- Au2CaSr2 [P4/mbm], substitutional tantalum on the calcium site (Ta(Ca)), 1 in 6: HSE06 (remark: doubtful: it includes the strain energy of another functional's geometry) energy of substitution 3.69 eV
- W2Nb2S5Se3 [P1], substitutional arsenic on the selenium site (As(Se)) (site 3 of 3), 1 in 6: HSE06 (remark: doubtful: it includes the strain energy of another functional's geometry) energy of substitution 1.76 eV
- InAu2PdCo [P3m1], substitutional magnesium on the indium site (Mg(In)), 1 in 6: HSE06 energy of substitution -0.32 eV
- B2 AlIr [Pm-3m], substitutional zinc on the iridium site (Zn(Ir)), 1 in 16: MS0 (remark: doubtful: it includes the strain energy of another functional's geometry) energy of substitution 1.95 eV
- ordered In0.25Ga0.75S [R3m], substitutional tin on the gallium site (Sn(Ga)) (site 1 of 3), 1 in 12: HSE06+D3(BJ) (remark: doubtful: it includes the strain energy of another functional's geometry) energy of substitution 2.22 eV
- ZnCuAgGeTe4 [I-4], substitutional cadmium on the zinc site (Cd(Zn)), 1 in 5: vdW-DF2 (remark: doubtful: it includes the strain energy of another functional's geometry) energy of substitution 0.06 eV
- WP4 [C2/c], substitutional arsenic on the phosphorus site (As(P)) (next to 2 P and 2 W), 1 in 24: r2SCAN+SOC (remark: doubtful: it includes the strain energy of another functional's geometry) energy of substitution 0.61 eV
- TiZr2Hf3N6 [P-3m1], substitutional oxygen on the nitrogen site (O(N)) (site 2 of 3), 1 in 24: HSE06 (remark: doubtful: it includes the strain energy of another functional's geometry) energy of substitution -1.13 eV
- silicon pyrophosphate (SiP2O7) [P21/c], substitutional indium on the silicon site (In(Si)), 1 in 4: r2SCAN+D3(BJ) energy of substitution 5.64 eV
- cubic niobium-tin, substitutional silver on the tin site (Ag(Sn)), 1 in 8: MACE-MPA-0 (machine-learned potential) energy of substitution 1.74 eV
- ordered Sc4.5In1.5N [P-3m1], substitutional zinc on the indium site (Zn(In)) (site 2 of 2), 1 in 6: BEEF-vdW energy of substitution 0.50 eV
- Al9Pd13 [P-3m1], substitutional indium on the aluminum site (In(Al)) (site 1 of 3), 1 in 18: PET-OMat-S (machine-learned potential) energy of substitution 0.85 eV
- hexagonal cadmium sulfide, substitutional rhenium on the cadmium site (Re(Cd)), 1 in 18: r2SCAN+D3(BJ) (remark: doubtful) energy of substitution 4.42 eV
- Zn5CdS2Se4 [P1], substitutional nitrogen on the selenium site (N(Se)) (site 2 of 4), 1 in 8: r2SCAN (remark: doubtful: it includes the strain energy of another functional's geometry) energy of substitution 3.40 eV
- InGeTe [R-3m], substitutional tin on the indium site (Sn(In)), 1 in 8: PBEsol+D3(BJ) (remark: doubtful: it includes the strain energy of another functional's geometry) energy of substitution 0.60 eV
- Ni2Y5Te [Fmmm], substitutional bromine on the tellurium site (Br(Te)), 1 in 4: vdW-DF-cx (remark: doubtful: it includes the strain energy of another functional's geometry) energy of substitution 0.31 eV
- Hf3GeO8 [I-42m], Ga substituting for Ge, 1 in 4: PET-OMat-S+D3(BJ) (machine-learned potential) energy of substitution 0.91 eV
- Hf2NbC3 [P-3m1], Sc substituting for Nb, 1 in 4: r2SCAN+rVV10+SOC energy of substitution -0.43 eV
- Pb3Sn2S3Te2 [Cm], P substituting for S (next to 5 Pb and 1 Sn), 1 in 9: HSE06 (remark: doubtful: it includes the strain energy of another functional's geometry) energy of substitution 1.63 eV
- ZnSr2Sb2 [Ibam], substitutional tellurium on the antimony site (Te(Sb)), 1 in 12: N12 (remark: doubtful: it includes the strain energy of another functional's geometry) energy of substitution -0.63 eV
- Rh3Y7 [P63mc], substitutional zirconium on the yttrium site (Zr(Y)) (site 1 of 3), 1 in 28: r2SCAN energy of substitution 0.32 eV
- Al3Ga5As7Sb [Pm], substitutional indium on the aluminum site (In(Al)) (site 1 of 3), 1 in 6: r2SCAN energy of substitution 0.59 eV
- SnPdSe4 [C2/m], substitutional tellurium on the selenium site (Te(Se)) (next to 2 Pd and 1 Sn), 1 in 24: HSE06+D3(BJ) energy of substitution 0.13 eV
- WZn6 [Fm-3m], Ta substituting for W, 1 in 4: r2SCAN-L (remark: doubtful: it includes the strain energy of another functional's geometry) energy of substitution 0.17 eV
- Mo13Ta3 [Amm2], substitutional scandium on the tantalum site (Sc(Ta)) (site 1 of 2), 1 in 6: HSE06 (remark: doubtful) energy of substitution 1.24 eV
- SnSi5C6 [P-4m2], substitutional bismuth on the tin site (Bi(Sn)), 1 in 4: PBEsol+D3(BJ) (remark: doubtful: it includes the strain energy of another functional's geometry) energy of substitution 3.10 eV
- ordered CdS0.75Te0.25 [R3m], substitutional arsenic on the sulfur site (As(S)) (site 2 of 3), 1 in 12: r2SCAN+rVV10 energy of substitution 2.16 eV
- spinel GeCu2O4 [I41/amd], substitutional iridium on the copper site (Ir(Cu)), 1 in 8: r2SCAN energy of substitution 2.26 eV
- In3Au4Sb [Pmm2], substitutional silver on the gold site (Ag(Au)) (next to 2 Au, 3 In and 4 Sb), 1 in 16: r2SCAN+SOC (remark: doubtful: it includes the strain energy of another functional's geometry) energy of substitution 0.36 eV
- MgBeSi2P4 [I-4], Au substituting for Mg, 1 in 4: HSE06 (remark: doubtful: it includes the strain energy of another functional's geometry) energy of substitution 1.87 eV
- Al4FeMn3 [P4/mmm], substitutional gallium on the iron site (Ga(Fe)), 1 in 4: PBEsol energy of substitution 0.99 eV
- body-centered cubic gold, yttrium on a lattice site (Y(Au)), 1 in 32: SOGGA (remark: doubtful) energy of substitution -2.48 eV